DFT results

Within DFT-r2SCAN, U₃CaTl₄O₁₂ in Im3̄m, no. 229 is found to have a density of 8.99 g/cm3 and a cohesion energy of 5.67 eV atom⁻¹. SnCs₂Te₄ in Pnma, no. 62 was studied in DFT-PBEsol, where its density equals 5.31 g/cm3 and its decomposition energy ΔEd (compound minus competing phases) equals -7 meV atom⁻¹. Experimentally, SnCs2Te4 (orthorhombic) has a density of 5.04 g/cm³ (single crystal, calculated from lattice parameters, X-ray). Within r2SCAN+rVV10, La₃Sr₂BaTe₆ in P4/mmm, no. 123 is found to have a density of 5.78 g/cm3, a decomposition energy ΔEd (compound minus competing phases) of 49 meV atom⁻¹, a cohesion energy of 4.72 eV atom⁻¹ and a density of states at the Fermi level of 0.41 per eV per atom. Within r2SCAN+rVV10, strontium tantalum oxynitride in Cmcm, no. 63 is found to have a density of 7.59 g/cm3, a decomposition energy ΔEd (compound minus competing phases) of 86 meV atom⁻¹ and a cohesion energy of 6.81 eV atom⁻¹. CuGd₂TlO₄ in P2₁/m, no. 11 was studied in r2SCAN+U+rVV10, where its density equals 7.90 g/cm3 and its decomposition energy ΔEd (compound minus competing phases) equals 52 meV atom⁻¹. Ir₉Si₅ in P3̄m1, no. 164 was studied in DFT-r2SCAN, where its density equals 15.30 g/cm3, its decomposition energy ΔEd (compound minus competing phases) equals 18 meV atom⁻¹, its cohesion energy equals 6.84 eV atom⁻¹ and its density of states at the Fermi level equals 0.64 per eV per atom. AuCu₃₁O₄₈ in R3, no. 146 was studied in r2SCAN+U, where its density equals 6.39 g/cm3 and its decomposition energy ΔEd (compound minus competing phases) equals 175 meV atom⁻¹. V5S6 in C2/m was studied in DFT-r2SCAN, where its density equals 4.10 g/cm3, its decomposition energy ΔEd (compound minus competing phases) equals 21 meV atom⁻¹ and its cohesion energy equals 5.03 eV atom⁻¹. thortveitite-type scandium pyrogermanate was studied in DFT-r2SCAN, where its density equals 4.20 g/cm3, its decomposition energy ΔEd (compound minus competing phases) equals 11 meV atom⁻¹ and its cohesion energy equals 6.01 eV atom⁻¹. Sn₄Zr₅O₁₅ in P1̄, no. 2 was studied in DFT-r2SCAN, where its density equals 6.08 g/cm3, its decomposition energy ΔEd (compound minus competing phases) equals 58 meV atom⁻¹ and its cohesion energy equals 6.37 eV atom⁻¹. ScLaSb in I4/mmm, no. 139 was studied in DFT-r2SCAN, where its density equals 5.83 g/cm3, its decomposition energy ΔEd (compound minus competing phases) equals -16 meV atom⁻¹, its cohesion energy equals 4.54 eV atom⁻¹ and its density of states at the Fermi level equals 0.66 per eV per atom. La₆GeTe₇ in R3, no. 146 was studied in r2SCAN+rVV10, where its density equals 6.73 g/cm3, its decomposition energy ΔEd (compound minus competing phases) equals -7 meV atom⁻¹ and its cohesion energy equals 5.14 eV atom⁻¹. Within DFT-r2SCAN, BeGe20Si10N40 in Pm is found to have a density of 4.68 g/cm3, a decomposition energy ΔEd (compound minus competing phases) of 48 meV atom⁻¹ and a cohesion energy of 5.02 eV atom⁻¹. Zr₆Ge₅ in Ibam, no. 72 was studied in DFT-r2SCAN, where its density equals 7.11 g/cm3, its decomposition energy ΔEd (compound minus competing phases) equals 71 meV atom⁻¹, its cohesion energy equals 5.71 eV atom⁻¹ and its density of states at the Fermi level equals 0.68 per eV per atom. Within r2SCAN+rVV10, MgInAl2AsSe4 in P1 is found to have a density of 4.17 g/cm3, a decomposition energy ΔEd (compound minus competing phases) of 52 meV atom⁻¹ and a cohesion energy of 3.79 eV atom⁻¹. V₇AuNa₂₄Cl₄₈ in C2/m, no. 12 was studied in DFT-HSE06, where its density equals 2.08 g/cm3 and its decomposition energy ΔEd (compound minus competing phases) equals 10 meV atom⁻¹. Within r2SCAN+rVV10, post-aragonite strontium carbonate is found to have a density of 4.30 g/cm3, a decomposition energy ΔEd (compound minus competing phases) of 78 meV atom⁻¹ and a cohesion energy of 6.05 eV atom⁻¹. As measured, SrCO3 (strontianite, Pnma) has a density of 3.72 g/cm³ (specific gravity). Within DFT-r2SCAN, BeHgF₄ in Pmn2₁, no. 31 is found to have a density of 6.42 g/cm3, a decomposition energy ΔEd (compound minus competing phases) of 26 meV atom⁻¹ and a cohesion energy of 3.83 eV atom⁻¹. Within r2SCAN+rVV10, scheelite erbium orthovanadate is found to have a density of 6.86 g/cm3 and a decomposition energy ΔEd (compound minus competing phases) of 7 meV atom⁻¹. Within DFT-r2SCAN, TaSbO₄ in C2/c, no. 15 is found to have a density of 7.40 g/cm3 and a cohesion energy of 6.03 eV atom⁻¹. As measured, TaSbO4 (stibiotantalite, Pna21) has a density of 7.46 g/cm³. Within DFT-PBEsol, CuCdSb in F-43m is found to have a density of 8.07 g/cm3, a decomposition energy ΔEd (compound minus competing phases) of 1 meV atom⁻¹ and a density of states at the Fermi level of 0.30 per eV per atom. Within DFT-r2SCAN, Cu2ZnSiSe4 in P-42m is found to have a density of 5.28 g/cm3, a decomposition energy ΔEd (compound minus competing phases) of 22 meV atom⁻¹ and a cohesion energy of 3.48 eV atom⁻¹. When Cu2ZnSiSe4 (orthorhombic, Pmn21) is measured, the density is 5.25 g/cm³ (calculated from lattice parameters). Within DFT-r2SCAN, FeNi2Te in Amm2 is found to have a density of 8.18 g/cm3, a decomposition energy ΔEd (compound minus competing phases) of 83 meV atom⁻¹, a cohesion energy of 4.14 eV atom⁻¹ and a density of states at the Fermi level of 0.55 per eV per atom. AlSiS3 in R-3 was studied in optB86b-vdW, where its density equals 2.61 g/cm3 and its decomposition energy ΔEd (compound minus competing phases) equals 23 meV atom⁻¹. Within DFT-r2SCAN, GaIn₁₂Ag₅Zr₃₀ in I422, no. 97 is found to have a density of 7.39 g/cm3, a decomposition energy ΔEd (compound minus competing phases) of 42 meV atom⁻¹, a cohesion energy of 4.79 eV atom⁻¹ and a density of states at the Fermi level of 0.65 per eV per atom. Cr₅Bi₂O₁₈ in P1, no. 1 was studied in r2SCAN+rVV10, where its density equals 4.19 g/cm3, its decomposition energy ΔEd (compound minus competing phases) equals 50 meV atom⁻¹ and its cohesion energy equals 4.64 eV atom⁻¹. GaOsReSi₂ in I4mm, no. 107 was studied in DFT-r2SCAN, where its density equals 12.47 g/cm3, its cohesion energy equals 5.87 eV atom⁻¹ and its density of states at the Fermi level equals 0.059 per eV per atom. Cu₃IrH₆ in Im3̄m, no. 229 was studied in r2SCAN+rVV10, where its density equals 5.71 g/cm3 and its cohesion energy equals 3.29 eV atom⁻¹. Within r2SCAN+rVV10, Li2Pt4GeSi in P4/mmm is found to have a density of 13.97 g/cm3, a decomposition energy ΔEd (compound minus competing phases) of 21 meV atom⁻¹, a cohesion energy of 5.24 eV atom⁻¹ and a density of states at the Fermi level of 0.21 per eV per atom. Within DFT-r2SCAN, Ti₂MnLaO₆ in P4₂/nmc, no. 137 is found to have a density of 5.62 g/cm3, a decomposition energy ΔEd (compound minus competing phases) of 41 meV atom⁻¹, a cohesion energy of 6.53 eV atom⁻¹ and a density of states at the Fermi level of 0.22 per eV per atom. Pt₂CsGe₂ in I4/mmm, no. 139 was studied in DFT-r2SCAN, where its density equals 8.79 g/cm3, its decomposition energy ΔEd (compound minus competing phases) equals 15 meV atom⁻¹, its cohesion energy equals 4.46 eV atom⁻¹ and its density of states at the Fermi level equals 0.51 per eV per atom. TcMo₃Nb₃ in Pnma, no. 62 was studied in DFT-r2SCAN, where its density equals 9.64 g/cm3, its decomposition energy ΔEd (compound minus competing phases) equals 1 meV atom⁻¹, its cohesion energy equals 6.28 eV atom⁻¹ and its density of states at the Fermi level equals 0.39 per eV per atom.